DFT results

crystal  space group  system  functional  remark  result
monoclinic As4 Cs1 Mg3 Rb1 Si1  P2  under +3% shear between [010] and [100]  DFT (PBEsol)  without LO-TO splitting  ω_max(Γ) 371 cm^-1
Mg2SSe  P-4m2  +0.5% biaxial strain in the (100) plane  PET-MAD-S 1.6 (machine-learned potential)  -  cell volume per atom 25 Å^3/atom
cubic Fe2 Mn1 Si1  Fm-3m  [001] axis strained uniaxially by +1.5%  HSE06 hybrid DFT  doubtful; without LO-TO splitting  ω_max(Γ) 439 cm^-1
rhombohedral ordered AlAs0.2Sb0.8  R3m  -  HSE06 hybrid DFT  -  computed E_g (direct) 1.061 eV
orthorhombic Bi1 K2 Li1  Cmcm  -  MS0  -  formation enthalpy -0.4 eV per atom
trigonal Ge8 Pb1 Sn3  P3m1  biaxially strained by -2.25% in the (11-20) plane  rev-vdW-DF2  -  cell volume per atom 28 Å^3/atom
monoclinic Mg1 S1 Se5 Sr5  Cm  -  DFT (PBEsol)  -  formation enthalpy -1.9 eV per atom
orthorhombic Al4 Rh3 W1  Pmmm  -  DFT (PBEsol)  -  electronic density of states near the Fermi level (within about 0.2 eV) 0.354 states/eV per atom; VRH shear modulus G 106.0 GPa; Young's modulus (Voigt–Reuss–Hill average) 271.7 GPa; Poisson's ratio (Voigt–Reuss–Hill average) 0.281; longitudinal sound speed in the polycrystalline material 6.170 km s⁻¹; S-wave velocity of the polycrystalline material 3.402 km s⁻¹
rhombohedral Ag3 S3 Se1 Ta1  R3m  -  DFT-LDA  -  cell volume per atom 26 Å^3/atom
tetragonal Bi1 N1 Y2  P4/nmm  -  MACE-MPA-0 (machine-learned potential)  without LO-TO splitting  ω_max(Γ) 457 cm^-1
cubic Ag1 Au1 In1  F-43m  -  DFT-LDA  -  electronic density of states near the Fermi level (within about 0.2 eV) 0.379 states/eV per atom; Fermi-surface average of v_F 11.58 10⁵ m/s
Fe3RuPt8  C2/m  -  SevenNet-l3i5 (machine-learned potential)  not the ground state; doubtful: it relaxed to a cell whose proportions differ from the given one's by over 8%  VRH shear modulus G 63.01 GPa; Young's modulus (Voigt–Reuss–Hill average) 174.6 GPa; highest Γ-point phonon frequency of the simulation cell 233.7 cm^-1; Poisson's ratio (Voigt–Reuss–Hill average) 0.386; longitudinal sound speed in the polycrystalline material 4.403 km s⁻¹; S-wave velocity of the polycrystalline material 1.899 km s⁻¹
MnCu2Sb  Fm-3m  -  LDA (VWN)  -  magnetization M 1.0 μB/atom
trigonal Al9 Cu1 Ti2  P-3m1  -  r2SCAN meta-GGA  -  D_calc 3.628 g cm⁻³; mean nearest-neighbour (NN) spacing 2.753 angstrom; lattice parameter along the a axis 5.530 angstrom; unit cell dimension c 6.949 angstrom; ⟨d_NN⟩ (Ti site, 12-fold coordination) 2.795 angstrom
cubic Al1 Mn4 Nb1  F-43m  -  r2SCAN meta-GGA  -  magnetization M 2.0 μB/atom
rhombohedral ordered In0.5Ga0.5N  R3m  biaxially strained by +2% in the (0001) plane  GFN1-xTB (tight binding)  -  cell volume per atom 15 Å^3/atom